First-principles data

rev-vdW-DF2 predicts that the reaction IrF2* + H* → IrF* + HF* on Ir(100) (remark: this method puts whole depositions too far uphill) has a reaction energy (each species adsorbed separately) of -0.21 eV.